Simulation summary

gaseous TiOBr, name: bromooxotitanium; G0W0@ωB97X-D3(BJ)//ωB97X-D3(BJ) (remark: not checked against measurements); ionization energy of occupied level 1, counted from the highest, degenerate levels grouped 8.6 eV; ionization energy of occupied level 2, counted from the highest, degenerate levels grouped 10.4 eV; ionization energy of occupied level 3, counted from the highest, degenerate levels grouped 10.4 eV; ionization energy of occupied level 4, counted from the highest, degenerate levels grouped 10.5 eV; ionization energy of occupied level 5, counted from the highest, degenerate levels grouped 11.0 eV; ionization energy of occupied level 6, counted from the highest, degenerate levels grouped 11.1 eV
gaseous HfMe3, name: trimethylhafnium; G0W0@ωB97X-D3(BJ)//ωB97X-D3(BJ) (remark: not checked against measurements); ionization energy of occupied level 1, counted from the highest, degenerate levels grouped 6.5 eV; ionization energy of occupied level 2, counted from the highest, degenerate levels grouped 9.5 eV; ionization energy of occupied level 3, counted from the highest, degenerate levels grouped 10.7 eV; ionization energy of occupied level 4, counted from the highest, degenerate levels grouped 13.5 eV; ionization energy of occupied level 5, counted from the highest, degenerate levels grouped 13.8 eV; ionization energy of occupied level 6, counted from the highest, degenerate levels grouped 21.4 eV